Computed values

When the (1 0 0) surface plane of Mg4Zr5 (I4/mmm, no. 139) (4.7 Å thick) is calculated with PBEsol, the DOS near EF (about ±0.2 eV) is 1.373 states/eV per atom.
When a neutral native zirconium interstitial in Zr3SnTe8 (P63mc, no. 186) (24-atom supercell) is calculated with MS-B86bl, the DOS near EF (about ±0.4 eV) is 0.379 states/eV per atom.
We ran optPBE-vdW on a slab model of the (11-20) surface of KIrS2 (thickness: approx. 11 Å, indexing: ordered cell, substitution: Rb for outermost K) and found that its CBM depth below vacuum is 2.77 eV.
We ran DD-RSH-CAM on a neutral Al-on-Ga antisite (site 1 of 2) in InGa3Al4As8 (C2) (32-atom cell) and found that its computed width of the largest electronic gap close to EF is 1.670 eV and its computed energy of the lowest unoccupied state relative to the highest occupied state is 1.670 eV.
When a (100) film of IrPTe (about 10 Å thick (on the ordered crystal's own axes), with Se for the outermost Te) is calculated with LDA, the work function is 5.14 eV.
When Sr6ZrO8 (Fm-3m) is calculated with DD-RSH-CAM, the computed width of the largest electronic gap close to EF is 6.702 eV and the computed energy of the lowest unoccupied state relative to the highest occupied state is 6.702 eV.
We ran rMS-RPBEl on V4Mo3 (R-3m) and found that its DOS near EF (about ±0.2 eV) is 0.868 states/eV per atom.
We ran WC on the (001) surface of RhNi4Cu4 (I4/mmm) (5.3 Å film) (remark: doubtful: it includes the strain energy of another functional's geometry) and found that its surface energy is 2.55 J/m².
When CoAuSn6 (R-3, no. 148) is calculated with r²SCAN, the lowest ω_opt(Γ) (< 0 if imaginary) is 32.27 cm⁻¹.
When neutral antisite tantalum on the zirconium sublattice (site 1 of 2) in a sheet of Zr2TaSnSe8 (supercell size: 36 atoms, reference: pure elements) is calculated with r2SCAN+SOC (remark: doubtful: it includes the strain energy of another functional's geometry), the formation energy E_f is 1.92 eV.
When an atomically thin sheet of AsSBr (P21/m, no. 11) (2L) is calculated with HISS, the CBM depth below vacuum is 4.66 eV.
When the (1 1 0) surface plane of TiVMoCo (P4mm, no. 99) (4.3 Å thick) is calculated with r²SCAN, the surface energy is 2.39 J/m².